ordered In2.5Al0.5N2P (P3m1, trigonal) | HSE06 hybrid DFT | bulk modulus: 109 GPa
Y4AlSe2 (Cmcm, orthorhombic) | MACE-MPA-0 (machine-learned potential) | bulk modulus: 70 GPa